## gas-phase ion-pair formation e⁻ + InCpMe2 → InCpMe⁺ + CH3⁻ + e⁻
r2SCAN-D4//ωB97X-D3(BJ) results
remark: not checked against measurements
thermochemical threshold E$_{th}$(0 K): 8.34 eV

## amorphous Ta$_2$O$_5$ with 4.7 OH/nm², reaction C3H9OSi* + H* → C3H10OSi at a full inhibitor layer of (dimethylamino)trimethylsilane (bound by SiMe3(NMe2) + H* → SiC3H9* + C2H7N; 3.9 per nm²), supercell area of 1.27 nm²
r2SCAN+rVV10 results
remark: one patch of a glass that a learned potential made; the slab has a lower form
net Bader charge of the reacting H atom at the TS: 0.63 e